| Crystal | Space group | Theory | Result |
|---|---|---|---|
| Pd2PtGa | P4/mmm | DFT (r2SCAN) | reflectance at 450 nm 60 %; reflectance at 550 nm 65 %; reflectance at 633 nm 64 %; reflectance at 650 nm 64 % |
| IrBe5 | F-43m | DFT (r2SCAN) | DOS at E_F with SOC 0.31 per eV per atom; atomization energy per atom with SOC 4.66 eV atom⁻¹ |
| NaLa6FeI12 | R-3 | r2SCAN+rVV10 | E_above_hull 32 meV per atom; E_coh per atom 3.93 eV atom⁻¹; mass density 4.95 g cm⁻³; ΔE_f with SOC -1.471 eV atom⁻¹ |
| CaLaIn2 | I4/mmm | DFT (r2SCAN) | atomic volume 29.6 Å^3/atom |
| La6Ge2SiSe3 | C2/m | r2SCAN+rVV10 | atomic volume 29.7 Å^3/atom |
| ordered Sr0.5Ca0.5CuAs | P-3m1 | r2SCAN shifted to the HSE06 gap | long-wavelength refractive index 3.39; high-frequency dielectric constant 11.5; refractive index at 589 nm 4.72; birefringence Δn at long wavelengths 0.446; 589 nm birefringence 0.210; direct absorption edge (α = 1 μm⁻¹) 1.13 eV |
| MgPdZnGa2 | P21/m | DFT (r2SCAN) | partial DOS of Pd 4d states at E_F per eV and Pd atom 0.15; partial DOS of Zn 3d states at E_F per eV and Zn atom 0.009; partial DOS of Ga 4s states at E_F per eV and Ga atom 0.056; partial DOS of Ga 4p states at E_F per eV and Ga atom 0.30 |
| BaSr5Ga4 | C2/m | DFT (r2SCAN) | plasma energy 2.14 eV; Fermi velocity v_F (rms) 2.98 ×10⁵ m/s; interconnect figure of merit ρλ 36.7 ×10⁻¹⁶ Ω m²; min. plasma freq. 1.67 eV; largest principal plasma frequency 2.65 eV; best-axis ρλ 26.1 ×10⁻¹⁶ Ω m² |